{"formula": "fergusonite NbGdO₄", "xc": "HSE06, on the structure from r²SCAN", "optical dielectric constant": 4.31}
{"formula": "NiGeB₂O₆", "sg": "R3̄", "xc": "HSE06, on the structure from r²SCAN+U", "optical dielectric constant": 3.46}
{"formula": "spinel Ni₂GeO₄", "xc": "HSE06, on the structure from r²SCAN+U", "optical dielectric constant": 4.12}
{"formula": "Sc₂O₃", "sg": "R3̄c", "xc": "DFT (r2SCAN)", "optical dielectric constant": 4.39, "lowest zone-center optical phonon frequency [cm-1]": 209, "wavenumber of the highest vibrational mode at the Brillouin zone center with TO–LO splitting [cm-1]": 729, "experimental value": "Sc2O3 (Ia-3): electronic permittivity 4 (from n squared)"}
{"formula": "Sc₂MnO₄", "sg": "Fd3̄m", "xc": "HSE06, on the structure from r²SCAN+U", "optical dielectric constant": 3.83}
{"formula": "La6MoO12", "sg": "R-3", "xc": "DFT (r2SCAN)", "optical dielectric constant": 4.58, "lowest zone-center optical phonon frequency [cm-1]": 84, "wavenumber of the highest vibrational mode at the Brillouin zone center with TO–LO splitting [cm-1]": 722}
{"formula": "O3-NiO₂", "xc": "r²SCAN+U", "optical dielectric constant": 8.86, "lowest zone-center optical phonon frequency [cm-1]": 541, "wavenumber of the highest vibrational mode at the Brillouin zone center with TO–LO splitting [cm-1]": 696}
{"formula": "MoCa₃O₆", "sg": "R3̄", "xc": "DFT (r2SCAN)", "optical dielectric constant": 4.00, "lowest zone-center optical phonon frequency [cm-1]": 112, "wavenumber of the highest vibrational mode at the Brillouin zone center with TO–LO splitting [cm-1]": 778}